First-principles data

Calculations on F6Pb2Ra [Immm, #71] with r2SCAN+rVV10 (remark: without LO-TO splitting) yield a highest optical phonon frequency at Γ of 317 cm⁻¹.

With r2SCAN, we obtain for LiLuO2 [R-3m] (remark: without LO-TO splitting) a highest optical phonon frequency at Γ of 523 cm⁻¹.

With r2SCAN+D4, we obtain for Li2IBr [P4mm] (remark: without LO-TO splitting) a highest optical phonon frequency at Γ of 299 cm⁻¹.

Calculations on sodium hexabromoplatinate (Na2PtBr6) [P2_1/c, #14] with r2SCAN+rVV10 (remark: without LO-TO splitting) yield a highest optical phonon frequency at Γ of 232 cm⁻¹.